Compound & Symmetry & Case & Theory & Remark & Result \\
\hline
the reaction Ti(CH3CH(CH2)CH3)CpCl2* + H* → TiCpCl2* + CH3CH(CH3)CH3* on Al-terminated Al3Ti(110) & - & - & optB88-vdW//rev-vdW-DF2 & the same calculation in rev-vdW-DF2 missed its lab check & activation barrier from the separately adsorbed reactants 0.70 eV \\
Si0.5Ge0.5(100), with OH on each dimer's Si and H on its Ge, on alternate sides of the row & - & surface Si atom (bonded to Si and Ge, and to 2 O of the adsorbate; 1.3 Å below the adsorbate-free surface's top heavy atom) beside reacted H2O2 (split into O (on Si), OH (on Si) and H2O (with OH from the slab, with no bond to the surface)), coverage 0.82 per nm² & PBEsol ΔSCF on r2SCAN+rVV10 geometries & one random arrangement of the alloy; other products may be lower & core-level Si 2p3/2 binding energy (from the vacuum level of the adsorbate-free surface, calibrated to one measured line) 105.30 eV; core-level Si 2p3/2 binding-energy shift (relative to the substrate's own line) 1.54 eV \\
a-GaZnO (Ga:Zn = 5:1) & - & Ga atom (bonded to 5 O; to 4 O without the defect; 3.61 Å from the defect) at an O vacancy (charge +2; the missing O was bonded to 4 Ga; nearest metals Ga at 1.9 Å, Ga at 2.1 Å, Ga at 2.2 Å, Ga at 2.4 Å and Ga at 3.6 Å) & LAK on r2SCAN geometries & such values missed their lab check; a learned potential made the glass; the sign means little, as η is near 1 & quadrupole coupling C_Q of ⁷¹Ga -15.4 MHz \\
GeSi3 & P-4m2 & Fe on Ge's site, an ordered alloy & DFT (r2SCAN) & may be far off, from a poor partition & Bader charge of the Fe atom (defect charge 0) -0.37 e; Bader charge of the Fe atom (defect charge -1) -0.22 e \\
clean Si(001)-2×1 & - & band of the Si-Si stretch of SiH2 bonded to Si (one mode per cell) at the reacting site after the step Si2H6(g) → Si2H5* + H* (at the two atoms of one dimer (bare Si and bare Ge)), 2.4 nm² cell & rev-vdW-DF2 & the product may have lower forms & harmonic wavenumber 410 cm-1 \\
wurtzite gallium mononitride & P6$_3$mc & Cr at the Ga position & r2SCAN with HSE06 band edges & less sure for a partly filled d or f shell; a charge may not be stable; the host's gap may be too narrow; this method missed its lab check & transition level above valence band (+2/+1) 0.30 eV; transition level below conduction band (+2/+1) 2.92 eV \\
bixbyite diindium trioxide & Ia$\bar{3}$ & interstitial Fe (Fe$_\text{i}$) diffusion, path: the lowest for long-range travel, charge +3 & DFT-PBEsol & the supercell may bias an open shell's anisotropy; not checked against measurements & lowest principal value of the saddle's elastic dipole less the ground state's orientation average (positive if it expands the crystal) -1.4 eV; middle principal value of the saddle's elastic dipole less the ground state's orientation average (positive if it expands the crystal) 8.5 eV; highest principal value of the saddle's elastic dipole less the ground state's orientation average (positive if it expands the crystal) 10.5 eV \\
neutral F atom interacting with a neutral Ru atom in vacuum & - & zero of energy at infinitely separated atoms, lowest electronic state obtained & scalar-relativistic LDA & not checked against measurements & interaction energy (1.1 Å apart) 24.42 eV; interaction energy (1.2 Å apart) 12.20 eV; interaction energy (1.3 Å apart) 4.274 eV; interaction energy (1.4 Å apart) -0.496 eV; interaction energy (1.5 Å apart) -3.212 eV; interaction energy (1.6 Å apart) -4.637 eV \\